Computed values

- aqueous conversion of [Ni(NO3)(OH)(H2O)4] (octahedral, triplet, ligand bound by 1 O) to [Ni(NO3)(OH)(H2O)3] (octahedral, triplet, ligand bound by 2 O), balanced by liquid water; ligand, in any protonation state: nitrate: LC-ωPBE-D3(BJ)/SMD//B3LYP-D4 with no outer waters (remark: not checked against measurements) standard Gibbs energy change at 25 °C -8.1 kJ/mol
- AlN(0001) with 75% NH2 and 25% NH3 on the top-layer Al sites, F atom (bonded to B; accepting 2 H bonds from N; one of 3 alike) of intact adsorbed BF3, coverage 1.00 per nm²: PBEsol ΔSCF on r2SCAN+rVV10 geometries (remark: its lab check passed, but had no case like this; the slab has an unscreened polarization field; the slab's own field lowers the top's lines by roughly 0.55 eV against the substrate's) core-level F 1s binding energy (from the vacuum level of the adsorbate-free surface, calibrated to one measured line) 689.86 eV
- amorphous In-Ga-Zn oxide (In:Ga:Zn = 2:1:3), Ga atom (neighbours O at 1.86, 1.90, 1.92, 2.03 and 2.05 Å; nearest metal Zn at 2.70 Å; 3.94 Å from the defect) at interstitial H (charge +1; as a hydroxyl; nearest metals Zn at 2.5 Å, In at 2.7 Å, In at 2.7 Å, In at 2.7 Å and Zn at 2.9 Å): HSE06 ΔSCF on r2SCAN geometries (remark: not checked against measurements; a learned potential made the glass; includes a lasting rearrangement of the glass; without the cell's charged background, about 0.2 eV higher per unit of positive charge) core-level Ga 2p binding-energy shift (relative to its element's mean in the defect-free film) 0.12 eV
- Co at the (20-21)[1-210] symmetric tilt grain boundary in hcp Ru, substituting for Ru, 4.18 solute atoms per nm²: PBEsol + Landauer transport (remark: the same calculation in r2SCAN missed its lab check on pure metals' clean boundaries; what a magnetic solute adds depends strongly on the functional; the functionals differ on the solute's moment; may not be converged; its magnetic state is unsure) specific resistance of one spin channel alone (spin up) 1.13 fΩ m², specific resistance of one spin channel alone (spin down) 1.13 fΩ m²